Computed values

MoLi$_4$O$_5$ (P-1, triclinic), (010) face by r2SCAN+U -> ionization energy 5.86 eV
Au$_5$Pt$_{10}$B$_2$ (P31m, trigonal) by r²SCAN -> shear modulus μ 45 GPa, Young's modulus E 127 GPa
BeY$_2$C$_2$ (I4/mmm, tetragonal) by r2SCAN+rVV10 -> E$_{form}$ -0.42 eV per atom
Al$_4$Cs$_2$SiP$_6$ (P-4m2, tetragonal) by HSE -> calculated bandgap 0.79 eV
barium platinum oxide BaPtO3 (P63cm, no. 185) by r²SCAN -> E$_{form}$ -1.74 eV per atom
LaAcO$_4$ (C2/m, monoclinic), (11-2) face by band alignment in G0W0 (on r2SCAN's bands) -> IP (G0W0, most stable surface) 6.59 eV, G0W0 electron affinity 0.63 eV
KAlTeSe (C2/c), (001) surface, against: water by band alignment in G0W0 (on r2SCAN's bands) -> ionization energy (G0W0) 6.38 eV, G0W0 electron affinity 2.16 eV, CBM energy above the H⁺/H₂ redox level at pH 7 (G₀W₀) 1.86 eV, E(O2/H2O) − E$_{VBM}$ (G0W0, pH 7) 1.12 eV, limiting driving force for water splitting at pH 7 on the most stable surface (G0W0) 1.12 eV
TiLiSiN$_3$ (Cc, monoclinic) by r²SCAN -> shear modulus μ 73 GPa, Young's modulus E 182 GPa
SnAl$_3$ZnN$_5$ (I-4, tetragonal) by r²SCAN -> atomic volume 11.6 Å³/atom
As2Te2S (R-3m) by r2SCAN+rVV10 -> formation energy E$_f$ of the most favorable swap defect between two different elements 0.51 eV
GaAuY$_2$O$_5$ (P31m, trigonal) by r²SCAN -> calculated bandgap 2.61 eV
chalcopyrite AlAgTe$_2$ by r2SCAN+rVV10 -> calculated density 5.35 g/cm3, energy above the lowest-energy combination of other phases -35 meV atom⁻¹, cohesive energy (E$_{coh}$) 3.36 eV per atom
Sn$_2$PdSrO$_6$ (Cmmm, orthorhombic) by r2SCAN+rVV10 -> atomic volume 13.0 Å³/atom
Sc2CoGe6 (Amm2) by r²SCAN -> calculated density 6.15 g/cm3, energy above the lowest-energy combination of other phases 64 meV atom⁻¹, cohesive energy (E$_{coh}$) 4.38 eV per atom, DOS at the Fermi level 0.41 per eV per atom
Ta$_{16}$Ca$_7$TeO$_{48}$ (I-42m, tetragonal), (112) face by r²SCAN -> surface energy γ 1.25 J/m2
Cd6GeTe8 (Imm2) by r2SCAN+rVV10 -> shear modulus μ 12 GPa, Young's modulus E 32 GPa
Ga$_4$Pt$_3$Cs (P4/mmm, tetragonal) by r²SCAN -> net magnetization 0.00 μB/atom
MnLuSi$_2$ (C2/m, monoclinic), neutral vacant Mn site by r²SCAN -> ΔM$_{tot}$ per vacancy 2.46 Bohr magnetons
Ga$_4$InHg$_4$KSe$_6$S$_6$ (P1, triclinic) by r²SCAN -> calculated density 5.50 g/cm3, energy above the lowest-energy combination of other phases 34 meV atom⁻¹, cohesive energy (E$_{coh}$) 2.89 eV per atom
Rb2CaH2F2 (I4/mmm) by r2SCAN+rVV10 -> calculated bandgap 4.39 eV
K$_3$Yb$_2$P$_3$O$_{12}$ (Ia-3d, cubic) by r²SCAN -> calculated density 4.68 g/cm3, energy above the lowest-energy combination of other phases 64 meV atom⁻¹, cohesive energy (E$_{coh}$) 5.32 eV per atom
LaSbS$_3$ (R3c, rhombohedral) by HSEsol -> calculated direct band gap 3.18 eV, calculated band gap with SOC 3.13 eV, calculated density 3.71 g/cm3, energy above the lowest-energy combination of other phases 53 meV atom⁻¹
BiSr$_2$LiSe (P2$_1$/m, monoclinic) by r²SCAN -> compression modulus 35 GPa
Ba$_5$Si$_4$O$_8$Cl$_{10}$ (P-3m1, trigonal) by r²SCAN -> E$_{form}$ -2.95 eV per atom
Al$_6$CuNiCo$_2$ (P3m1, trigonal) by r²SCAN -> calculated density 4.89 g/cm3, energy above the lowest-energy combination of other phases 30 meV atom⁻¹, cohesive energy (E$_{coh}$) 4.40 eV per atom, DOS at the Fermi level 0.37 per eV per atom
SrFe7Sc15InS32 (R3m) by r²SCAN -> E$_{form}$ -1.69 eV per atom
BeSi12N16 (P1) by r²SCAN -> net magnetization 0.00 μB/atom
Sc4Hf2C5 (C2/m) by GGA-PBEsol -> net magnetization 0.00 μB/atom
Co$_2$Fe$_3$ (R-3m, rhombohedral) by r²SCAN -> atomic volume 11.4 Å³/atom
RaGe$_4$O$_9$ (P-6c2, hexagonal) by r²SCAN -> compression modulus 117 GPa
wurtzite ZnS, (21-30) face by r²SCAN -> surface energy γ 0.51 J/m2
TiCoCu2 (Pmmn), (010) surface by r²SCAN -> E$_{vac}$ − E$_F$ 4.76 eV